First-principles data

monoclinic As2Br2ScV (Pm, #6), +1% [010] uniaxial strain; TASK; computed lowest direct bandgap 1.030 eV
wurtzite AlSb (P63mc); WC; computed lowest direct bandgap 1.018 eV [measured: AlSb (zincblende, F-43m): smallest direct gap 2.22 eV]
trigonal SeTe (P3221, #154), biaxially strained by +1.6% in the (0001) plane, cell otherwise fixed; PBE+D3(BJ); computed lowest direct bandgap 0.213 eV [measured: unstrained Se0.5Te0.5 (alloy, P3121): optical gap 0.75 eV (approximate, nominal composition, optical absorption)]
beta-Ge3N4 (P63/m), +1% biaxial strain in the (0001) plane; HSE06@PBE; computed lowest direct bandgap 3.005 eV
tetragonal strontium zirconium lead oxide (Sr2ZrPbO6) (P4/mmm, #123); DFT (LDA); computed lowest direct bandgap 2.407 eV
monoclinic Lu2O8PTa (Cm, #8); DFT-PBEsol; computed lowest direct bandgap 3.301 eV
monoclinic scandium indium aluminum nitride (Sc3InAl2N6) (Cm, #8), biaxially strained by +1.5% in the (001) plane, cell otherwise fixed; HSEsol; computed lowest direct bandgap 2.276 eV
zirconium sulfide (ZrS2), 2D form; DFT (LDA); computed lowest direct bandgap 1.564 eV
monoclinic Pb4SSeTe2 (P2/m, #10); hybrid DFT (HSE06); computed lowest direct bandgap 1.032 eV
SnGeSi2O8 (Cmm2), -1% uniaxial strain along [100]; revTPSS; computed lowest direct bandgap 2.325 eV
tungsten molybdenum sulfide (WMoS4), 2D form, biaxially strained in plane by -0.75%; HSE06@PBE; computed lowest direct bandgap 2.358 eV
cubic potassium niobium oxide (KNbO3) (Pm-3m, #221), in the unit cell of RbNbO3; DFT-PBE; computed lowest direct bandgap 2.110 eV